With r2SCAN+rVV10, we obtain for a neutral platinum-on-nickel antisite (next to 4 Fe, 3 Mn, 4 Ni and 1 Pt) in MnFe2Pt2Ni5 (C2/m) (supercell of 30 atoms) a density of states within about 0.4 eV of the Fermi level of 0.559 states/eV per atom, a spin polarisation near the Fermi level of -45.91 %, a net spin moment of the cell of 43.39 μB and a largest spin moment on one atom of 3.718 μB. Calculations on the (100) facet of Rh5Ge3 (Pbam) (film 8.1 angstroms in thickness) with HSE06 hybrid DFT yield a work function of 4.55 eV.